First-principles data

When tetragonal YSb2 in P4/nmm, No. 129 is calculated with PBEsol, the density of states within about 0.4 eV of the Fermi level is 0.563 states/eV per atom.
We ran PBEsol on hexagonal BaNi4O7 in P6_3/m, No. 176 and found that its density of states within about 0.4 eV of the Fermi level is 0.495 states/eV per atom, its spin polarisation near the Fermi level is -37.14 % and its largest spin moment on one atom is 1.323 μB.
When orthorhombic Ti4PtNiAl6 in Imm2, No. 44 ((001) in-plane biaxial strain of -0.5%) is calculated with vdW-DF-cx, the density of states within about 0.4 eV of the Fermi level is 0.701 states/eV per atom.
We ran HSE06 on rhombohedral NbSb6O12 in R-3, No. 148 and found that its density of states within about 0.4 eV of the Fermi level is 0.278 states/eV per atom.
We ran PBEsol on trigonal In3AsSb2 in P-3m1, No. 164 (under uniaxial strain of -1.6% in the [0001] direction) and found that its density of states within about 0.4 eV of the Fermi level is 0.530 states/eV per atom.
We ran TASK on orthorhombic ordered Co2Si0.5Ge0.5 in Pmn2_1, No. 31 (in the unit cell of Ru4SiGe) and found that its density of states within about 0.4 eV of the Fermi level is 0.861 states/eV per atom, its spin polarisation near the Fermi level is -63.58 % and its largest spin moment on one atom is 1.828 μB.
We ran LDA on hexagonal CeFe2Zn3 in P6/mmm, No. 191 and found that its density of states within about 0.4 eV of the Fermi level is 1.437 states/eV per atom and its largest spin moment on one atom is 1.650 μB.
We ran PBEsol on orthorhombic Nb5B6 in Cmmm, No. 65 ((100) in-plane biaxial strain of -2.4%) and found that its density of states within about 0.4 eV of the Fermi level is 0.257 states/eV per atom, its energy relative to the unstrained cell is 25.07 meV/atom and its mean in-plane stress, positive in tension is -16.54 GPa.
We ran HSE06 on monoclinic La4AgS7 in C2/m, No. 12 (under biaxial strain of +2.4% in the (010) plane, other dimensions fixed) (remark: doubtful: a missing or small moment may come from starting with too little spin, or none) and found that its density of states within about 0.4 eV of the Fermi level is 0.037 states/eV per atom.
When trigonal VWS3Se in P3m1, No. 156 (pressure: 6 GPa) is calculated with rVV10, the density of states within about 0.4 eV of the Fermi level is 0.306 states/eV per atom, the spin polarisation near the Fermi level is -28.13 % and the largest spin moment on one atom is 0.711 μB.
When Ni2PdCu6Sn3 in Imm2 (at 20 GPa) is calculated with WC, the density of states within about 0.4 eV of the Fermi level is 0.394 states/eV per atom.
When rhombohedral P4Te3 in R-3m, No. 166 is calculated with r2SCAN+D4, the density of states within about 0.4 eV of the Fermi level is 0.221 states/eV per atom.
When monoclinic VMoB3 in C2/m, No. 12 is calculated with HSE12s, the density of states within about 0.4 eV of the Fermi level is 0.291 states/eV per atom.
When hexagonal HfPt6Ge6 in P6/mmm, No. 191 is calculated with r2SCAN, the density of states within about 0.4 eV of the Fermi level is 0.508 states/eV per atom.
When orthorhombic Zr2CrMnCo2 in Cmcm, No. 63 ((100) in-plane biaxial strain of -1.5%) is calculated with HSE06 (remark: doubtful: it relaxed to a cell whose proportions differ from the given one's by over 8%), the density of states within about 0.4 eV of the Fermi level is 0.555 states/eV per atom, the spin polarisation near the Fermi level is -14.85 %, the largest spin moment on one atom is 3.832 μB, the energy relative to the unstrained cell is 7.495 meV/atom and the mean in-plane stress, positive in tension is -3.287 GPa.
When cubic NiPt3Si8 in Pm-3m, No. 221 ((110) in-plane biaxial strain of +2.4%) is calculated with r2SCAN, the density of states within about 0.4 eV of the Fermi level is 0.292 states/eV per atom and the mean in-plane stress, positive in tension is 4.307 GPa.
When tetragonal Ba6Bi3S2 in I4/mmm, No. 139 is calculated with r2SCAN+rVV10, the density of states within about 0.4 eV of the Fermi level is 0.417 states/eV per atom.
We ran MS2 on hexagonal Fe2Mo in P6_3/mmc, No. 194 (under biaxial strain of +1.5% in the (11-20) plane, other dimensions fixed) and found that its density of states within about 0.4 eV of the Fermi level is 1.011 states/eV per atom, its spin polarisation near the Fermi level is -0.26 % and its largest spin moment on one atom is 1.609 μB.
We ran MVS on hexagonal Ga2AlN2Sb in P6_3mc, No. 186 (remark: doubtful) and found that its density of states within about 0.4 eV of the Fermi level is 0.160 states/eV per atom.
When cubic NbCo2Ag in Pm-3m, No. 221 is calculated with PBEsol, the density of states within about 0.4 eV of the Fermi level is 0.802 states/eV per atom, the shear modulus (Hill average) is 56.25 GPa, the Young's modulus (Hill average) is 153.8 GPa, the energy relative to the Fm-3m order is -4.116 meV/atom, the Poisson's ratio (Hill average) is 0.367 and the longitudinal speed of sound in a polycrystal is 5.227 km/s.
We ran HSEsol+SOC on tetragonal MgZrCoRh in P-42m, No. 111 (in the unit cell of MgZrRuRh) and found that its density of states within about 0.4 eV of the Fermi level is 0.272 states/eV per atom.
We ran r2SCAN+D3(BJ) on rhombohedral Sb10Te3 in R-3m, No. 166 and found that its density of states within about 0.4 eV of the Fermi level is 0.182 states/eV per atom.
We ran LDA+SOC on monoclinic ordered PtSSe0.5Te0.5 in P2_1/m, No. 11 and found that its density of states within about 0.4 eV of the Fermi level is 0.243 states/eV per atom.
When Zr2OsCo in R-3m is calculated with HSE06 (remark: not the ground state), the density of states within about 0.4 eV of the Fermi level is 0.401 states/eV per atom and the largest spin moment on one atom is 1.877 μB.
We ran r2SCAN+D3(BJ)-ATM on monoclinic Ti3N2O in C2/m, No. 12 (in the unit cell of Ti3C2O) and found that its density of states within about 0.4 eV of the Fermi level is 0.451 states/eV per atom.
We ran LDA on rhombohedral Ti8SiC3 in R-3m, No. 166 and found that its density of states within about 0.4 eV of the Fermi level is 0.731 states/eV per atom.
We ran LDA on monoclinic ZrTa6C7 in C2/m, No. 12 and found that its density of states within about 0.4 eV of the Fermi level is 0.303 states/eV per atom.
When tetragonal IrCo12Ga3 in P4/mmm, No. 123 is calculated with r2SCAN, the density of states within about 0.4 eV of the Fermi level is 0.702 states/eV per atom, the spin polarisation near the Fermi level is -52.55 % and the largest spin moment on one atom is 1.812 μB.
When orthorhombic AgAlTe2 in Amm2, No. 38 is calculated with PBEsol, the density of states within about 0.4 eV of the Fermi level is 0.187 states/eV per atom.
When tetragonal Nb2CoIrPt8 in P-4m2, No. 115 is calculated with r2SCAN (remark: doubtful: two programs disagree under PBEsol), the density of states within about 0.4 eV of the Fermi level is 0.851 states/eV per atom and the largest spin moment on one atom is 2.220 μB.
We ran LDA on cubic Ti4CuTe8 in F-43m, No. 216 and found that its density of states within about 0.4 eV of the Fermi level is 0.742 states/eV per atom.
We ran PBEsol on orthorhombic Cu3AsSe4 in Pmm2, No. 25 and found that its density of states within about 0.4 eV of the Fermi level is 0.524 states/eV per atom and its energy relative to the I-42m order is 48.79 meV/atom.